Zr4Al (I4/m) | r2SCAN meta-GGA | mean Bader basin volume (Zr): 21.1 Å³ | mean Bader basin volume (Al): 24.2 Å³
LaRh4Bi (F-43m) | r2SCAN meta-GGA | mean Bader basin volume (La): 18.9 Å³ | mean Bader basin volume (Rh): 17.3 Å³ | mean Bader basin volume (Bi): 21.8 Å³
hexagonal Cu₄(NH₃)(CN₂)₂ (P6₃mc) | r2SCAN meta-GGA | mean Bader basin volume (Cu): 14.3 Å³ | mean Bader basin volume (C): 6.3 Å³ | mean Bader basin volume (N): 14.0 Å³ | mean Bader basin volume (H): 3.2 Å³
tetragonal SrF (P4/nmm) | r2SCAN+rVV10 | mean Bader basin volume (Sr): 36.8 Å³ | mean Bader basin volume (F): 16.3 Å³
triclinic SrWN₃ (P1) | r2SCAN meta-GGA | mean Bader basin volume (Sr): 16.8 Å³ | mean Bader basin volume (W): 11.5 Å³ | mean Bader basin volume (N): 14.5 Å³
C12H28Cl2CuN4O10 (P-1) | r2SCAN+rVV10 | mean Bader basin volume (N): 12.0 Å³ | mean Bader basin volume (H): 5.0 Å³ | mean Bader basin volume (Cu): 12.0 Å³ | mean Bader basin volume (C): 7.1 Å³ | mean Bader basin volume (O): 15.8 Å³ | mean Bader basin volume (Cl): 5.3 Å³
SrBi6O4(PO4)4 (P-1) | r2SCAN meta-GGA | mean Bader basin volume (Sr): 16.0 Å³ | mean Bader basin volume (Bi): 18.1 Å³ | mean Bader basin volume (P): 2.8 Å³ | mean Bader basin volume (O): 14.5 Å³
La11Mg9Ni4 (Cmmm) | r2SCAN meta-GGA | mean Bader basin volume (La): 29.5 Å³ | mean Bader basin volume (Mg): 25.2 Å³ | mean Bader basin volume (Ni): 29.4 Å³
Cs2TiSb2 (Ibam) | r2SCAN+rVV10 | mean Bader basin volume (Cs): 43.8 Å³ | mean Bader basin volume (Ti): 13.7 Å³ | mean Bader basin volume (Sb): 57.9 Å³
monoclinic CePd₃As₂ (C2/m) | r2SCAN meta-GGA | mean Bader basin volume (Ce): 20.4 Å³ | mean Bader basin volume (Pd): 17.6 Å³ | mean Bader basin volume (As): 18.4 Å³
monoclinic Zn₂MnSbO₆ (P2₁/m) | r2SCAN+U | mean Bader basin volume (Zn): 9.3 Å³ | mean Bader basin volume (Mn): 7.9 Å³ | mean Bader basin volume (Sb): 8.9 Å³ | mean Bader basin volume (O): 11.5 Å³
monoclinic RbSrHgBr₅ (C2/c) | r2SCAN+rVV10 | mean Bader basin volume (Rb): 30.2 Å³ | mean Bader basin volume (Sr): 19.6 Å³ | mean Bader basin volume (Hg): 26.8 Å³ | mean Bader basin volume (Br): 43.7 Å³
tetragonal Ti₂Rh₂In (P4/mbm) | r2SCAN meta-GGA | mean Bader basin volume (Ti): 10.0 Å³ | mean Bader basin volume (Rh): 20.6 Å³ | mean Bader basin volume (In): 20.2 Å³
monoclinic SrCa₃Ag (P2₁/m) | r2SCAN meta-GGA | mean Bader basin volume (Sr): 32.8 Å³ | mean Bader basin volume (Ca): 32.6 Å³ | mean Bader basin volume (Ag): 66.9 Å³
orthorhombic V₂Mo (Fmmm) | r2SCAN meta-GGA | mean Bader basin volume (V): 12.5 Å³ | mean Bader basin volume (Mo): 17.1 Å³
hexagonal Y₆NiSn₂ (P6̄2m) | r2SCAN meta-GGA | mean Bader basin volume (Y): 20.6 Å³ | mean Bader basin volume (Ni): 35.9 Å³ | mean Bader basin volume (Sn): 43.5 Å³
Fe2Ti3Nb(PO4)6 (P1) | r2SCAN+U | mean Bader basin volume (Fe): 11.6 Å³ | mean Bader basin volume (Ti): 7.6 Å³ | mean Bader basin volume (Nb): 10.0 Å³ | mean Bader basin volume (P): 2.8 Å³ | mean Bader basin volume (O): 15.5 Å³
hexagonal Sc₃RhPdPtGa₃ (P6̄) | r2SCAN meta-GGA | mean Bader basin volume (Sc): 10.7 Å³ | mean Bader basin volume (Rh): 20.7 Å³ | mean Bader basin volume (Pd): 23.3 Å³ | mean Bader basin volume (Pt): 25.4 Å³ | mean Bader basin volume (Ga): 17.0 Å³
monoclinic CaCuAg (P2₁/c) | r2SCAN meta-GGA | mean Bader basin volume (Ca): 14.6 Å³ | mean Bader basin volume (Cu): 20.7 Å³ | mean Bader basin volume (Ag): 26.3 Å³
Mg3RhCu2In3 (P-62m) | r2SCAN meta-GGA | mean Bader basin volume (Mg): 6.1 Å³ | mean Bader basin volume (Rh): 28.9 Å³ | mean Bader basin volume (Cu): 19.8 Å³ | mean Bader basin volume (In): 24.8 Å³
Ba3PtGa3 (C2/m) | r2SCAN meta-GGA | mean Bader basin volume (Ba): 31.4 Å³ | mean Bader basin volume (Pt): 30.5 Å³ | mean Bader basin volume (Ga): 30.8 Å³
monoclinic TlCdCl₂F (P2₁/m) | r2SCAN+rVV10 | mean Bader basin volume (Tl): 31.3 Å³ | mean Bader basin volume (Cd): 15.5 Å³ | mean Bader basin volume (Cl): 29.1 Å³ | mean Bader basin volume (F): 14.4 Å³
LaAu2AlSn (P4/nmm) | r2SCAN meta-GGA | mean Bader basin volume (La): 23.5 Å³ | mean Bader basin volume (Au): 29.0 Å³ | mean Bader basin volume (Al): 9.2 Å³ | mean Bader basin volume (Sn): 21.9 Å³
hexagonal Ho₆CoBi₂ (P6̄2m) | r2SCAN+rVV10 | mean Bader basin volume (Ho): 21.4 Å³ | mean Bader basin volume (Co): 31.1 Å³ | mean Bader basin volume (Bi): 40.5 Å³